- Nb3SeO8 [C2/m]: HISS calculated bandgap energy 0.00 eV